DFT results

amorphous InGaZnO4 of low density (4.75 g/cm³), O atom (bonded to 2 In, 1 Ga and 1 Zn; 3.41 Å from the defect) at an O vacancy holding one H (charge -1; as H on metal; the missing O was bonded to 1 In, 1 Ga and 1 Zn; nearest metals Zn at 1.6 Å, Ga at 2.0 Å, In at 2.5 Å, Ga at 3.2 Å and Zn at 3.7 Å)
functional: r2SCAN meta-GGA
remark: not checked against measurements; a learned potential made the glass; metals trap two of the electrons, and in HSE06 such forms are almost never as stable as charge +1; without the cell's charged background, about 0.2 eV higher per unit of positive charge; with the core hole its sign may differ
initial-state chemical shift of the O 1s binding energy from its mean in the defect-free film: 0.15 eV
O 1s binding energy shift in the initial-state approximation, relative to the same atom without the defect: -0.71 eV

amorphous In-Ga-Zn oxide (In:Ga:Zn = 4:2:3), O atom (bonded to 3 In and 1 Zn; 3.43 Å from the defect) at an O vacancy holding one H (charge +1; as H on metal; the missing O was bonded to 2 In and 1 Zn; nearest metals In at 2.0 Å, Zn at 2.1 Å, In at 2.1 Å, Ga at 3.5 Å and In at 3.5 Å)
functional: r2SCAN meta-GGA
remark: not checked against measurements; a learned potential made the glass; without the cell's charged background, about 0.2 eV higher per unit of positive charge; with the core hole its sign may differ
initial-state chemical shift of the O 1s binding energy from its mean in the defect-free film: 0.10 eV
O 1s binding energy shift in the initial-state approximation, relative to the same atom without the defect: 0.08 eV

amorphous indium gallium zinc oxide with an atomic ratio of In:Ga:Zn = 10:1:1, O atom (bonded to 4 In; 3.30 Å from the defect) at an O vacancy (charge +2; the missing O was bonded to 4 In; nearest metals In at 2.2 Å, In at 2.5 Å, In at 2.6 Å, In at 2.6 Å and In at 3.7 Å)
functional: r2SCAN meta-GGA
remark: not checked against measurements; a learned potential made the glass; without the cell's charged background, about 0.2 eV higher per unit of positive charge; with the core hole its sign may differ
initial-state chemical shift of the O 1s binding energy from its mean in the defect-free film: -0.25 eV
O 1s binding energy shift in the initial-state approximation, relative to the same atom without the defect: 0.08 eV

amorphous In-Zn-O with In:Zn = 1:3, O atom (bonded to 1 In and 3 Zn; 3.02 Å from the defect) at an O vacancy holding one H (charge -1; as H on metal; the missing O was bonded to 3 In and 1 Zn; nearest metals In at 1.7 Å, Zn at 2.0 Å, Zn at 2.2 Å, Zn at 2.7 Å and Zn at 3.0 Å)
functional: r2SCAN meta-GGA
remark: not checked against measurements; a learned potential made the glass; it may ionize in a larger cell; metals trap two of the electrons, and in HSE06 such forms are almost never as stable as charge +1; without the cell's charged background, about 0.2 eV higher per unit of positive charge; with the core hole its sign may differ
initial-state chemical shift of the O 1s binding energy from its mean in the defect-free film: 0.23 eV
O 1s binding energy shift in the initial-state approximation, relative to the same atom without the defect: 0.20 eV

amorphous Ga2O3, O atom (bonded to 3 Ga; 3.40 Å from the defect) at an O vacancy holding one H (charge +1; as H on metal; the missing O was bonded to 3 Ga; nearest metals Ga at 1.7 Å, Ga at 1.9 Å, Ga at 2.1 Å, Ga at 3.3 Å and Ga at 3.4 Å)
functional: r2SCAN meta-GGA
remark: not checked against measurements; a learned potential made the glass; without the cell's charged background, about 0.2 eV higher per unit of positive charge; with the core hole its sign may differ
initial-state chemical shift of the O 1s binding energy from its mean in the defect-free film: -0.48 eV
O 1s binding energy shift in the initial-state approximation, relative to the same atom without the defect: -0.48 eV

amorphous In-Zn-O with In:Zn = 1:1, O atom (bonded to 2 In and 2 Zn; 3.40 Å from the defect) at an O vacancy (charge 0; the missing O was bonded to 2 In and 3 Zn; nearest metals Zn at 1.7 Å, In at 2.0 Å, Zn at 2.2 Å, Zn at 2.6 Å and In at 2.6 Å)
functional: r2SCAN meta-GGA
remark: not checked against measurements; a learned potential made the glass; with the core hole its sign may differ
initial-state chemical shift of the O 1s binding energy from its mean in the defect-free film: 0.05 eV
O 1s binding energy shift in the initial-state approximation, relative to the same atom without the defect: -0.10 eV

amorphous In-Ga-Zn oxide (In:Ga:Zn = 2:1:1), O atom (bonded to 1 Ga and 2 Zn; 3.35 Å from the defect) at an O vacancy (charge 0; the missing O was bonded to 3 In and 1 Zn; nearest metals Zn at 1.7 Å, In at 1.8 Å, In at 2.2 Å, In at 2.6 Å and Zn at 3.5 Å)
functional: r2SCAN meta-GGA
remark: not checked against measurements; a learned potential made the glass; with the core hole its sign may differ
initial-state chemical shift of the O 1s binding energy from its mean in the defect-free film: -0.05 eV
O 1s binding energy shift in the initial-state approximation, relative to the same atom without the defect: 0.17 eV

amorphous In-Zn oxide (In:Zn = 2:1), O atom (bonded to 4 In; 3.28 Å from the defect) at an O vacancy holding one H (charge +1; as H on metal; the missing O was bonded to 2 In and 2 Zn; nearest metals In at 2.1 Å, Zn at 2.2 Å, Zn at 2.6 Å, In at 2.6 Å and Zn at 3.3 Å)
functional: r2SCAN meta-GGA
remark: not checked against measurements; a learned potential made the glass; without the cell's charged background, about 0.2 eV higher per unit of positive charge; with the core hole its sign may differ
initial-state chemical shift of the O 1s binding energy from its mean in the defect-free film: 0.40 eV
O 1s binding energy shift in the initial-state approximation, relative to the same atom without the defect: 0.04 eV